Computed values

Task: estimate the r2SCAN meta-GGA result for YRhAg [P6_3/mmc, #194].
Answer: n(Y 4d) per atom summed over filled states 2.0, centre of gravity of the occupied Y 4d states with respect to the Fermi energy -2.52 eV, n(Rh 4d) per atom summed over filled states 8.6, centre of gravity of the occupied Rh 4d states with respect to the Fermi energy -2.00 eV, n(Ag 4d) per atom summed over filled states 9.8 and centre of gravity of the occupied Ag 4d states with respect to the Fermi energy -5.05 eV